{"formula": "Sn₂Ga₃", "sg": "R3̄m", "xc": "DFT-PBEsol", "E_form [eV atom⁻¹]": 0.0}
{"formula": "La2ZrN2Se2", "sg": "I4/mmm", "xc": "DFT-PBEsol", "E_form [eV atom⁻¹]": -1.9}
{"formula": "In4P2BiSb", "sg": "Pm", "case": "Pm order with 83% unlike pairs", "xc": "LAK", "remark": "doubtful: it includes the strain energy of another functional's geometry", "E_form [eV atom⁻¹]": -0.3}
{"formula": "Co₅Ir", "sg": "C2/m", "xc": "DFT-r2SCAN", "remark": "doubtful: it includes the strain energy of another functional's geometry", "E_form [eV atom⁻¹]": 0.0}
{"formula": "Ti₅N₄", "sg": "R3̄m", "xc": "DFT-PBEsol", "E_form [eV atom⁻¹]": -1.8}
{"formula": "Al₆RhNiW₄", "sg": "P3̄m1", "xc": "DFT-PBEsol", "E_form [eV atom⁻¹]": -0.3}
{"formula": "Al₃Co₄W", "sg": "I4/mmm", "xc": "DFT-PBEsol", "E_form [eV atom⁻¹]": -0.4}
{"formula": "MnRb₂Br₄", "sg": "I4/mmm", "xc": "DFT-HSE06", "remark": "not the ground state", "E_form [eV atom⁻¹]": -1.7}
{"formula": "Y2Mn2Ga2Ge", "sg": "C2/m", "xc": "DFT-r2SCAN", "E_form [eV atom⁻¹]": -0.3}
{"formula": "YAgRb₂F₆", "sg": "Fm3̄m", "xc": "DFT-HSE06", "E_form [eV atom⁻¹]": -3.1}
{"formula": "CaCu3SiGe3O12", "sg": "R-3", "xc": "DFT-HSE06", "E_form [eV atom⁻¹]": -1.7}
{"formula": "TlKIn2O2", "sg": "Cm", "xc": "DFT-r2SCAN", "E_form [eV atom⁻¹]": -1.0}